TiTaVNbO8 in Pmm2
functional: GGA-PBEsol
remark: doubtful: the cell and its end members may not have kept one structure
TiV2NbO8–TiTa2NbO8 mixing energy (Pm endmembers as reference): -16.80 meV atom⁻¹